Calculated properties

Within DFT-r2SCAN, SnTiZrPb$_3$O$_9$ [#8] ((010) plane strained biaxially by -1%) is found to have a longest center-to-vertex distance in the Sn coordination polyhedron of 2.100 Å and a strain component in the direction normal to (010) of 0.671 %. orthorhombic SnPd (+0.8% [010] uniaxial strain) was studied in DFT-r2SCAN, where its longest center-to-vertex distance in the Sn coordination polyhedron equals 2.818 Å and its average lateral strain equals -0.358 %. Within DFT-r2SCAN, Ti2WSn [Cmcm] is found to have a longest center-to-vertex distance in the Sn coordination polyhedron of 3.156 Å. Within DFT-r2SCAN, ordered Sn$_{0.5}$Ge$_{0.5}$Si$_2$N$_4$ [#6] (+1% [100] uniaxial strain) is found to have a longest center-to-vertex distance in the Sn coordination polyhedron of 2.019 Å. Within DFT-r2SCAN, SnAgNi$_2$ [#40] (4 GPa) is found to have a longest center-to-vertex distance in the Sn coordination polyhedron of 2.842 Å and a volume change of -2.573 %. SnZrS$_2$Se$_2$ [#8] ((010) plane strained biaxially by +1.5%) was studied in DFT-r2SCAN, where its longest center-to-vertex distance in the Sn coordination polyhedron equals 2.723 Å and its strain component in the direction normal to (010) equals -0.771 %. Sn$_2$BaO$_3$ [#15] (0.5 GPa) was studied in DFT-HSE06, where its longest center-to-vertex distance in the Sn coordination polyhedron equals 2.098 Å and its volume change equals -1.270 %. Sn$_2$Co$_2$Cu [#51] was studied in DFT-PBEsol, where its longest center-to-vertex distance in the Sn coordination polyhedron equals 2.780 Å. SnTi$_3$ [#59] was studied in DFT-r2SCAN, where its longest center-to-vertex distance in the Sn coordination polyhedron equals 3.065 Å. Sn$_3$Cu$_7$ [#12] (-1.5% [001] uniaxial strain) was studied in DFT-r2SCAN, where its longest center-to-vertex distance in the Sn coordination polyhedron equals 3.102 Å and its average lateral strain equals 0.676 %. ordered SnPbSe$_{0.5}$Te$_{1.5}$ [#65] (1 GPa) was studied in DFT-r2SCAN, where its longest center-to-vertex distance in the Sn coordination polyhedron equals 3.230 Å and its volume change equals -2.145 %. Sn$_2$Cu$_3$Co$_3$ [#47] (-2% [010] uniaxial strain) was studied in DFT-PBEsol, where its longest center-to-vertex distance in the Sn coordination polyhedron equals 2.648 Å and its average lateral strain equals 0.757 %.